Computed values

1. cyclo[CCCHCHCH] adsorbate on the Si-terminated PtSi(011) facet (axes b < a < c): optB88-vdW//rev-vdW-DF2 (remark: the same calculation in rev-vdW-DF2 missed its lab check) formation energy relative to CH4(g) and H2(g) 5.99 eV